DFT results

dissociation of SiOC(CH3)(CHC(CH3)(O))* into acac* and Si* on Ir(211), acac: acetylacetonate by RPBE//rev-vdW-DF2 (remark: not checked against measurements) => ΔE of reaction with adsorbates at infinite separation -0.11 eV
otherwise clean Si(001)-2×1, with one Ga atom just under the site, reaction H* + H* → H2(g) (recombinative desorption) at neighbouring atoms of two dimers in one row (Si-H and Si-H), 2.36 nm² cell by HSE06-D3(BJ)//r²SCAN+rVV10 (remark: not checked against measurements; a bare dimer is flat rather than buckled in some state; other bonds change too) => ΔE_rxn (separated products) 1.86 eV